Computed values

PdNi4Cu3 (P2/c), Pt substituting for Pd, 1 in 4; DFT (PBEsol) (remark: doubtful: the average over energy may be far from the value at the Fermi level itself, and can even change the other way); spin polarization near EF -42.01 %
MoS8Sn2V (P3m1), Br_S (site 2 of 8), on 1 of 32 sublattice sites; HSE06+D3(BJ) (remark: doubtful: the average over energy may be far from the value at the Fermi level itself, and can even change the other way); spin polarization near EF 30.54 %
PtPdNi4 (F-43m), neutral Ni vacancy, 24-atom cell; r2SCAN meta-GGA; spin polarization near EF -75.28 %; highest spin moment of any atom 0.975 Bohr magnetons
AuCoNSr2 (P4/mmm), Co_Au⁰, 30-atom supercell; r²SCAN+rVV10 (remark: doubtful); spin polarization near EF -29.03 %; net spin magnetisation per cell 3.466 Bohr magnetons; highest spin moment of any atom 1.949 Bohr magnetons
EuCd2Sb2 (P-3m1), (0001) surface, 14.9 Å film; DFT-LDA; spin polarization near EF 94.06 %; highest spin moment of any atom 6.775 Bohr magnetons
Sr2FeNiO6 (Fm-3m), Mn substituting for Fe, 1 in 4; HSE06 hybrid DFT (remark: doubtful); spin polarization near EF 58.98 %; net spin magnetisation per cell 15 Bohr magnetons
D019 InTi3, Mn_Ti, on 1 of 18 sublattice sites; HSE06 hybrid DFT; spin polarization near EF -9.57 %; net spin magnetisation per cell 4.346 Bohr magnetons; highest spin moment of any atom 4.302 Bohr magnetons
CoRu2Sc3 (C2/m), Fe_Ru, on 1 of 8 sublattice sites; r2SCAN meta-GGA; spin polarization near EF -28.31 %; highest spin moment of any atom 3.119 Bohr magnetons
CsS2V (C2/c); DFT-LDA (remark: doubtful); spin polarization near EF -49.91 %
Cr2MnO8Te (Cmmm), Vac_Cr⁰, 24-atom supercell; r2SCAN meta-GGA (remark: not the ground state; doubtful: the average over energy may be far from the value at the Fermi level itself, and can even change the other way); spin polarization near EF 95.95 %
CoMn3 (Fm-3m), (110) surface plane, t_film = 6.0 Å; HSE06 hybrid DFT (remark: doubtful); spin polarization near EF -34.01 %
Fe3Mn2Ni5 (P2/m), Mn_Ni⁰ (site 3 of 3), 30-atom supercell; SOGGA11 (remark: doubtful); spin polarization near EF -3.07 %; net spin magnetisation per cell 29.01 Bohr magnetons; highest spin moment of any atom 2.314 Bohr magnetons
Au2Ho (I4/mmm), (001) surface plane, t_film = 4.5 Å; DFT (PBEsol); spin polarization near EF -78.87 %; highest spin moment of any atom 3.530 Bohr magnetons
MgNi2O4 (C2/m), Ge substituting for Ni (site 1 of 3), 1 in 8; DFT (PBEsol); spin polarization near EF 79.19 %; net spin magnetisation per cell 8 Bohr magnetons; highest spin moment of any atom 1.254 Bohr magnetons
C15 Co2Nb, Hf_Nb, on 1 of 8 sublattice sites; r2SCAN meta-GGA; spin polarization near EF -1.90 %; highest spin moment of any atom 1.505 Bohr magnetons
CaCu3Ir4O12 (Im-3), Fe_Cu, on 1 of 6 sublattice sites; TM; spin polarization near EF 19.08 %; net spin magnetisation per cell 1.242 Bohr magnetons; highest spin moment of any atom 2.557 Bohr magnetons